Formula	Symmetry	Case	Theory	Result	observed
AgZn3O4	P4_2/mmc, No. 131	-	r2SCAN	density 6.09 g/cm3; E_hull (compound itself excluded from the hull) 27 meV atom⁻¹; cohesive energy Ec 3.55 eV/atom	-
CaMnN2	P2_1/c, No. 14	-	r2SCAN	density 3.88 g/cm3; E_hull (compound itself excluded from the hull) 51 meV atom⁻¹; cohesive energy Ec 4.55 eV/atom	-
Ti2Mn3Al	Cmcm, No. 63	-	r2SCAN	density 5.38 g/cm3; cohesive energy Ec 3.98 eV/atom; N(EF) 0.978 per eV per atom	-
Li3In3Sn5	R3m, No. 160	-	r2SCAN+rVV10	density 5.38 g/cm3; E_hull (compound itself excluded from the hull) 11 meV atom⁻¹; cohesive energy Ec 2.95 eV/atom; N(EF) 0.04 per eV per atom	-
dizirconium carbide	P-3m1, No. 164	-	r2SCAN	density 6.18 g/cm3; cohesive energy Ec 7.03 eV/atom; N(EF) 0.495 per eV per atom	-
Sr2AlSbO5	I4/mmm, No. 139	-	r2SCAN	density 4.74 g/cm3; E_hull (compound itself excluded from the hull) 163 meV atom⁻¹; cohesive energy Ec 5.28 eV/atom	-
Mn3CrO2F4	Ibca, No. 73	-	r2SCAN+U	density 4.26 g/cm3	-
Mn2O(PO4)	P2_1/c, No. 14	-	r2SCAN+U	density 3.97 g/cm3; E_hull (compound itself excluded from the hull) 15 meV atom⁻¹; N(EF) 0.08 per eV per atom	-
YAsS	Pnma, No. 62	-	r2SCAN	density 5.13 g/cm3; cohesive energy Ec 5.01 eV/atom	-
K2ReCl2F4	P2_1/m, No. 11	-	r2SCAN	density 2.95 g/cm3; E_hull (compound itself excluded from the hull) 34 meV atom⁻¹; cohesive energy Ec 4.05 eV/atom	-
MgV2Se4	P-3m1, No. 164	-	r2SCAN+rVV10	density 5.06 g/cm3; E_hull (compound itself excluded from the hull) 114 meV atom⁻¹; cohesive energy Ec 4.24 eV/atom	-
Ta2VC2	R-3m, No. 166	-	r2SCAN	density 12.21 g/cm3; E_hull (compound itself excluded from the hull) 66 meV atom⁻¹; cohesive energy Ec 7.79 eV/atom; N(EF) 0.32 per eV per atom	-
BiScTe3	R3m, No. 160	-	r2SCAN+rVV10	density 6.55 g/cm3; E_hull (compound itself excluded from the hull) 23 meV atom⁻¹; cohesive energy Ec 3.69 eV/atom	-
Ce2Co3P2N2	Cmcm, No. 63	-	r2SCAN+rVV10	density 6.88 g/cm3; E_hull (compound itself excluded from the hull) 138 meV atom⁻¹; cohesive energy Ec 5.52 eV/atom; N(EF) 0.46 per eV per atom	-
Sb5B24O2N22Br6F	P1, No. 1	-	r2SCAN+rVV10	density 3.29 g/cm3; E_hull (compound itself excluded from the hull) 28 meV atom⁻¹; cohesive energy Ec 6.08 eV/atom	-
Mg4HgO5	P63/mmc	-	r2SCAN+rVV10	density 5.91 g/cm3; E_hull (compound itself excluded from the hull) 22 meV atom⁻¹; cohesive energy Ec 4.71 eV/atom	-
Au2Hf2O5	Pmn2_1, No. 31	-	r2SCAN	density 10.90 g/cm3; E_hull (compound itself excluded from the hull) 88 meV atom⁻¹; cohesive energy Ec 6.23 eV/atom; N(EF) 0.17 per eV per atom	-
LaNiInRuO6	P4/nmm, No. 129	-	r2SCAN+U	density 7.04 g/cm3; E_hull (compound itself excluded from the hull) 302 meV atom⁻¹; N(EF) 0.09 per eV per atom	-
Au2HfS3	P-3m1, No. 164	-	r2SCAN+rVV10	density 8.15 g/cm3; E_hull (compound itself excluded from the hull) 87 meV atom⁻¹; cohesive energy Ec 4.77 eV/atom; N(EF) 0.13 per eV per atom	-
BaPd5Bi3	Cmcm, No. 63	-	r2SCAN	density 10.22 g/cm3; E_hull (compound itself excluded from the hull) 31 meV atom⁻¹; cohesive energy Ec 3.73 eV/atom; N(EF) 0.43 per eV per atom	-
Ca3RuO5	P-1	-	r2SCAN	density 4.28 g/cm3; E_hull (compound itself excluded from the hull) 55 meV atom⁻¹; cohesive energy Ec 5.50 eV/atom; N(EF) 0.09 per eV per atom	-
Y10TiB16O3	P-3m1, No. 164	-	PBEsol	density 5.45 g/cm3; E_hull (compound itself excluded from the hull) 23 meV atom⁻¹; N(EF) 0.33 per eV per atom	-
SrCoMoN3	C2/m, No. 12	-	r2SCAN	density 5.71 g/cm3; E_hull (compound itself excluded from the hull) 156 meV atom⁻¹; cohesive energy Ec 4.93 eV/atom; N(EF) 0.14 per eV per atom	-
Mg2Ta2O5	R-3, No. 148	-	r2SCAN	density 8.11 g/cm3; E_hull (compound itself excluded from the hull) 52 meV atom⁻¹; cohesive energy Ec 6.50 eV/atom; N(EF) 0.03 per eV per atom	-
wurtzite-derived Mg2SbN3	-	-	r2SCAN	density 4.35 g/cm3; E_hull (compound itself excluded from the hull) -14 meV atom⁻¹; cohesive energy Ec 3.92 eV/atom	-
ScAgSn	F-43m, No. 216	-	r2SCAN	density 6.63 g/cm3; E_hull (compound itself excluded from the hull) 21 meV atom⁻¹; cohesive energy Ec 3.86 eV/atom; N(EF) 0.12 per eV per atom	-
LiMgIrH6	F-43m, No. 216	-	r2SCAN	density 5.30 g/cm3; E_hull (compound itself excluded from the hull) -31 meV atom⁻¹; cohesive energy Ec 3.20 eV/atom	-
ZnPtS2	R-3, No. 148	-	r2SCAN+rVV10	density 7.48 g/cm3; E_hull (compound itself excluded from the hull) 307 meV atom⁻¹; cohesive energy Ec 3.93 eV/atom	-
Co4NiB	Cmcm	-	r2SCAN	density 8.45 g/cm3; E_hull (compound itself excluded from the hull) 69 meV atom⁻¹; cohesive energy Ec 5.01 eV/atom; N(EF) 0.68 per eV per atom	-
Mg3TeO5	P3121	no spin	r2SCAN+U+rVV10	density 4.53 g/cm3	-
nickel cobaltite	Imma, No. 74	-	r2SCAN+U	density 5.91 g/cm3	NiCo2O4 (spinel, Fd-3m): density 5.99 g/cm³ (powder, theoretical (X-ray) density)
BaLaFeMoO6	P2_1/m, No. 11	-	r2SCAN+U	density 6.70 g/cm3; E_hull (compound itself excluded from the hull) 50 meV atom⁻¹	-